Computed values

With SevenNet-l3i5 (machine-learned potential), we obtain for Nb4V2Mo3 in P-3m1 (+2% biaxial strain in the (0001) plane) an energy relative to the unstrained cell of 5.395 meV/atom and a mean in-plane stress, positive in tension of 2.620 GPa.

With r2SCAN, we obtain for tetragonal Co2AuSn in P4/mmm, No. 123 (+2% isotropic strain within the (100) plane) (remark: doubtful) an energy relative to the unstrained cell of 4.841 meV/atom and a mean in-plane stress, positive in tension of 2.555 GPa.